- V2CSn (No. 194), at the lattice parameters of V2CGe: r2SCAN avg. NN distance r_NN 2.159 angstrom, mean distance between the tin site and the 6 closest atoms 2.671 angstrom
- AuGaTe2 (I-42d), on the lattice of AgGaTe2: r2SCAN avg. NN distance r_NN 2.694 angstrom, mean distance between the gold site and the 4 closest atoms 2.752 angstrom
- LaCuNiGe2 (I-4m2), on the lattice of LaCuAuGe2: r2SCAN avg. NN distance r_NN 2.653 angstrom, mean distance between the nickel site and the 4 closest atoms 2.476 angstrom
- TiSSe (No. 186), at the lattice parameters of SnSSe: r2SCAN+D3(BJ) avg. NN distance r_NN 2.526 angstrom, mean distance between the titanium site and the 6 closest atoms 2.553 angstrom
- WTaRuNi (Pmmm), on the lattice of WMoRuNi: r2SCAN avg. NN distance r_NN 2.688 angstrom, mean distance between the tantalum site and the 12 closest atoms 2.692 angstrom
- ordered Ta1.5Nb2.5Pt (No. 38), +2.4% [010]/[100] shear strain: r2SCAN avg. NN distance r_NN 2.763 angstrom, smallest first-neighbour distance of platinum 2.737 angstrom, distance from platinum to the furthest atom in its first coordination sphere 3.055 angstrom
- Cd5HgSe4Te2 (No. 156), +4.5% axial strain along [11-20] at fixed cross-section: r2SCAN avg. NN distance r_NN 2.714 angstrom, smallest first-neighbour distance of cadmium 2.685 angstrom, distance from cadmium to the furthest atom in its first coordination sphere 2.873 angstrom
- SnWSSe3 (No. 156), at the lattice parameters of TiWSSe3: r2SCAN+rVV10 avg. NN distance r_NN 2.555 angstrom, mean distance between the tin site and the 6 closest atoms 2.592 angstrom
- Hg4S2SeTe (Cm), on the lattice of Cd4S2SeTe: PBEsol avg. NN distance r_NN 2.574 angstrom, mean distance between the mercury site and the 4 closest atoms 2.629 angstrom
- Cu2ZnSiSe2Te2 (No. 42), +2% axial strain along [001] at fixed cross-section: r2SCAN avg. NN distance r_NN 2.446 angstrom, smallest first-neighbour distance of copper 2.433 angstrom, distance from copper to the furthest atom in its first coordination sphere 2.566 angstrom
- Li2Ba2ZrS5 (No. 12), +1% equibiaxial strain in (001), other strain components zero: r2SCAN avg. NN distance r_NN 2.563 angstrom, smallest first-neighbour distance of zirconium 2.536 angstrom, distance from zirconium to the furthest atom in its first coordination sphere 2.678 angstrom
- α-PbO2-type SnO2 (Pbcn), +2.4% biaxial strain in the (001) plane, other dimensions held: r2SCAN avg. NN distance r_NN 2.073 angstrom, smallest first-neighbour distance of oxygen 2.073 angstrom, distance from oxygen to the furthest atom in its first coordination sphere 2.147 angstrom
- Al2SSe2 (No. 109): r2SCAN (remark: doubtful: two programs disagree under PBEsol) avg. NN distance r_NN 2.290 angstrom
- Cd2Zn3Se4Te (No. 160), at the lattice parameters of Mg2Zn3Se4Te: r2SCAN avg. NN distance r_NN 2.497 angstrom, mean distance between the cadmium site and the 4 closest atoms 2.667 angstrom
- Na2NiZnO4 (P2/m), +2.4% uniaxial strain along [100], other dimensions held: r2SCAN avg. NN distance r_NN 2.047 angstrom, smallest first-neighbour distance of nickel 1.928 angstrom, distance from nickel to the furthest atom in its first coordination sphere 1.929 angstrom
- Li2CdSiSe2STe (No. 8), +2.4% equibiaxial strain in (001), other strain components zero: r2SCAN avg. NN distance r_NN 2.379 angstrom, smallest first-neighbour distance of tellurium 2.536 angstrom, distance from tellurium to the furthest atom in its first coordination sphere 2.870 angstrom